Calculated properties

formula	case	theory	remark	average ICOHP of the intact Si–Si back bonds before surface modification, for a lifted surface Si that binds 3 added F [eV]	avg. ICOHP, intact back bonds to Si (modified surface, lifted surface Si bonded to 3 added F) [eV]
Si(100)-(2×1):H (one H on each dimer atom) after adsorbing 2.5 HF per nm²	1.18 nm² slab cell	r2SCAN+rVV10	a rebuilt layer, which a real surface needn't reach; from a provisional projection	-5.06	-6.22